SnCa<sub>2</sub>Te<sub>3</sub> in Immm, +2% uniaxial strain along [010] by r2SCAN => E<sub>strained</sub> − E<sub>unstrained</sub> 3.709 meV atom⁻¹, tension-positive uniaxial stress 1.744 GPa
Rb<sub>2</sub>H<sub>2</sub>Te in C2/c, +1.6% biaxial strain in the (100) plane by mBEEF => E<sub>strained</sub> − E<sub>unstrained</sub> 0.677 meV atom⁻¹, mean in-plane stress σ<sub>∥</sub> (positive = tensile) 0.215 GPa